Calculated properties

- trigonal Sn2TeS6 (space group P-31m, No. 162), nanosheet, 2-layer slab: LDA electron affinity χ 5.12 eV
- tetragonal RbKCaH4(100) surface (space group I4mm, No. 107), d_slab = 11.0 Å: TPSS (remark: doubtful: it includes the strain energy of another functional's geometry) γ_surf 0.26 J/m^2